{"compound": "bare Cu(111)", "system": "surface Cu atom (bonded to 9 Cu, and to Cl and Mo of the adsorbate; 0.1 Å above the adsorbate-free surface's top heavy atom; one of 2 alike) beside the adsorbed product of the step MoCl3* → MoCl2* + Cl* (earlier: MoCl5 dissociates at its bond to Cl, then the fragment gives Cl to the face), coverage 1.14 per nm²", "method": "r2SCAN+rVV10", "remark": "the product may have lower forms", "shortest bond length Cu-Cu [Å]": 2.48, "longest bond length Cu-Cu [Å]": 2.60, "bond length Cu-Cl (to the adsorbate) [Å]": 2.48, "bond length Cu-Mo (to the adsorbate) [Å]": 2.91}